Computed values

Q: What does DFT (r2SCAN) give for Sc incorporated on the Y sublattice (ScY) in Ru1 Sn3 Y1 [I4mm] (1 in 5)?
A: The lattice parameter along the a axis is 4.686 Å, the unit-cell parameter c is 11.06 Å, the ⟨dNN⟩ (dopant site, 17-fold coordination) is 3.624 Å and the change in average atomic volume is -0.190 %.

Task: estimate the DFT (PBEsol) result for the neutral Te vacancy (VTe) (3-fold site) in Al1 Cr4 Te8 [F-43m] (26-atom cell, from the pure elements).
Answer: defect formation energy 1.84 eV

Q: What does MS1 give for Ni1 Sc3 Zn2 [C2/m]?
A: The density of states within about 0.4 eV of the Fermi energy is 0.660 states/eV per atom.

Q: What does MACE-MPA-0 (machine-learned potential) give for InAl5P2As4 [P1]?
A: The atomic volume is 23.3 Å^3/atom.

Task: estimate the DFT (PBEsol) result for the (010) surface of Al2 Co1 Si2 [C2/m] (7.3 Å film).
Answer: specific surface energy 1.49 J m⁻²

Task: estimate the rVV10 result for Cl substituting for Te in skippenite (Bi2Se2Te) [R-3m] (1 in 7) (remark: doubtful).
Answer: substitution energy E_sub -1.05 eV

Q: What does DFT (r2SCAN) give for Si6 Ta1 V2 [C222]?
A: The atomic volume is 13.2 Å^3/atom.

Task: estimate the hybrid DFT (HSE06) result for Ga substituting for Al in Ti7Al [Fm-3m] (1 in 4) (remark: doubtful: it includes the strain energy of another functional's geometry).
Answer: substitution energy E_sub -0.13 eV

Q: What does r2SCAN+SOC give for the (11-20) surface of Ge1 Pt2 Y1 [P63/mmc] (10.8 Å film) (remark: doubtful: it includes the strain energy of another functional's geometry)?
A: The specific surface energy is 1.38 J m⁻².

Q: What does DFT (LDA) give for a freestanding sheet of Sb1 Se2 [P-3m1] (3 layers)?
A: The work function φ is 5.46 eV.

Q: What does PET-OMat-S (machine-learned potential) give for In substituting for Sn in LaPtSn [P31m] (1 in 9)?
A: The substitution energy E_sub is 0.16 eV.

Task: estimate the DFT (PBEsol) result for the (100) surface of Ce1 Cl1 Te1 [P4/nmm] (4.4 Å film).
Answer: max. atomic spin moment ms 0.991 μB

Task: estimate the HSE06+D3(BJ) result for the neutral Se vacancy (VSe) (site 2 of 9) in S1 Se9 Sn3 Ta2 [P3m1] (45-atom cell, from the pure elements) (remark: doubtful: it includes the strain energy of another functional's geometry).
Answer: defect formation energy 2.84 eV

Q: What does DFT (r2SCAN) give for As4 S3 Sc8 [C2/m]?
A: The density of states within about 0.4 eV of the Fermi energy is 0.409 states/eV per atom.

Q: What does r2SCAN+rVV10 give for Sn incorporated on the Al sublattice (SnAl) in Al1 H6 Na1 Rb2 [Fm-3m] (1 in 4)?
A: The computed maximum bandgap in the neighbourhood of the Fermi energy is 1.772 eV and the computed HOMO-LUMO energy gap ΔEHL is 0.000 eV.

Task: estimate the MS-B86bl result for Ge2 P1 Sb1 Te6 [Pm] (remark: doubtful: it includes the strain energy of another functional's geometry).
Answer: heat of formation 0.03 eV per atom

Task: estimate the EAM (force field) result for the (110) surface of Mg1 Ti1 Zr2 [P4/mmm] (8.5 Å film).
Answer: specific surface energy 1.41 J m⁻²

Q: What does DFT (r2SCAN) give for Al substituting for Ta in M-type GdTaO4 [C2/c] (1 in 4) (remark: doubtful: it includes the strain energy of another functional's geometry)?
A: The substitution energy E_sub is 5.57 eV.

Task: estimate the DFT (LDA) result for Pb incorporated on the In sublattice (PbIn) (site 3 of 3) in Al1 Ba2 In4 Mg3 [P-4m2] (1 in 16) (remark: doubtful: it includes the strain energy of another functional's geometry).
Answer: substitution energy E_sub -0.16 eV

Q: What does AK13 give for Cd incorporated on the Mn sublattice (CdMn) in F5 Mn1 Sr1 [C2/c] (1 in 4) (remark: not the ground state; doubtful)?
A: The computed maximum bandgap in the neighbourhood of the Fermi energy is 0.886 eV.

Task: estimate the hybrid DFT (HSE06) result for Pb incorporated on the Ga sublattice (PbGa) in As3 Ga2 In2 P1 [P-4m2] (1 in 8).
Answer: computed maximum bandgap in the neighbourhood of the Fermi energy 0.434 eV and computed HOMO-LUMO energy gap ΔEHL 0.000 eV

Q: What does DFT (r2SCAN) give for the (110) surface of Ni3 Ta2 [P4/nmm] (4.4 Å film)?
A: The work function φ is 4.60 eV.

Task: estimate the MACE-MPA-0 (machine-learned potential) result for SnGeTa2O6 [C2] (remark: doubtful: the cell and its end members may not have kept one structure).
Answer: ΔE_mix vs. C2 SnTaO3 and C2 GeTaO3 -2.204 meV atom⁻¹

Task: estimate the r2SCAN+SOC result for the (110) surface of AgAuSn [F-43m] (11.3 Å film) (remark: doubtful).
Answer: density of states within about 0.2 eV of the Fermi energy 0.452 states/eV per atom